First-principles data

- tetragonal Ta2Ru(101) slab (I4/mmm), outermost layer Ta, subsurface Ru: DFT (r2SCAN) outward relaxation of surface Ta atoms relative to the slab center -0.14 Å
- monoclinic Ba2MgGa2P4 (C2/m), Zn_Ga, defect formation energy minimized over growth conditions: r2SCAN with HSE06 band edges energy of defect formation with the Fermi level at the gap centre -0.08 eV
- tetragonal zinc thiogallate (ZnGa2S4) (P-42m), V_Zn, defect formation energy minimized over growth conditions: r2SCAN with HSE06 band edges (remark: further charges may be stable) energy of defect formation with the Fermi level at the gap centre 1.12 eV
- monoclinic Sr2MgTeO6 (C2/m), V_O, Wyckoff site 8j, x = 0.02, y = 0.26, z = 0.28, optimal growth conditions for forming the defect: r2SCAN with HSE06 band edges (remark: further charges may be stable) formation energy E_f of the defect with charge +2 for a Fermi level at the top of the valence band -2.84 eV, formation energy E_f of the defect with charge +1 for a Fermi level at the top of the valence band -0.81 eV, formation energy E_f of the defect with charge 0 for a Fermi level at the top of the valence band 1.46 eV
- V0.25Mo0.75P4 (C2/c), random alloy: DFT (r2SCAN) average sphere-integrated spin moment magnitude per Mo atom 0.07 μB, average sphere-integrated spin moment magnitude per V atom 1.24 μB
- Ga4AlSb5 (R3m), Sb on Al's site: r2SCAN+rVV10 with HSE06 band edges (remark: further charges may be stable) photoluminescence linewidth at 300 K for recombination of a conduction-band electron with the defect in charge state +2 0.17 eV
- orthorhombic MgHf2In3(001) slab (Cmmm), outermost layer a half-occupied layer of MgIn2, subsurface Hf2In: DFT (r2SCAN) mean in-plane tensile surface stress 1.9 N/m
- monoclinic LaAl3O6(10-1) slab (C2/c), outermost layer Al, subsurface 2 O: DFT (r2SCAN) outward relaxation of surface Al atoms relative to the slab center -0.85 Å
- hexagonal EuCuP(0001) slab (P63/mmc), outermost layer a half-occupied layer of Eu, subsurface CuP: DFT (r2SCAN) surface formation energy 1.2 J m⁻²
- hexagonal CaCuSb (P63/mmc), Li_Ca, defect formation energy minimized over growth conditions: r2SCAN with HSE06 band edges formation energy E_f of the defect with charge 0 for a Fermi level at the top of the valence band -0.08 eV, formation energy E_f of the defect with charge -1 for a Fermi level at the top of the valence band -0.07 eV
- L10-ordered MnGa, Mo at infinite dilution: DFT (r2SCAN) (remark: it replaces Mn) enthalpy of dissolution per solute atom at saturation 0.73 eV, volume change 2.3 Å³ per solute atom, impurity magnetic moment 0.3 μB
- monoclinic HfVTe4 (P2/m): r2SCAN+rVV10 exfoliation energy 22.2 meV/Å², E_exfol/atom 94 meV/atom, N(EF) of the monolayer 0.34 per eV per atom, monolayer WF 5.22 eV, net magnetic moment of the monolayer 1.5 μB per formula unit